Calculated properties

At the optB88-vdW//r²SCAN+rVV10 level, bis(diethylamino)silane adsorbed on a full inhibitor layer of (dimethylamino)trimethylsilane (bound by SiMe3(NMe2) + H* → SiC3H9* + C2H7N; 0.7 per nm²) on methylated amorphous SiO2 with 2.8 × 10¹⁴ Si-CH3/cm² and 1.4 × 10¹⁴ OH/cm² (SiOCH model) (simulation cell cross-section 1.45 nm²) (remark: not checked against measurements; one patch of a glass that a learned potential made; the slab may have a lower form) shows an energy of molecular adsorption, with negative values meaning bound of -1.07 eV. At the LAK on r²SCAN geometries level, an O atom (bonded to 3 In and 1 Ga; 3.97 Å from the defect) at an O vacancy (charge 0; the missing O was bonded to 3 In and 1 Ga; nearest metals In at 2.0 Å, Ga at 2.0 Å, In at 2.2 Å, In at 2.5 Å and Zn at 3.5 Å) in low-density amorphous structure of InGaZnO4 at 4.75 grams per cubic centimetre (remark: such values missed their lab check; a learned potential made the glass) shows a nuclear quadrupole coupling constant C_Q of ¹⁷O of 1.80 MHz.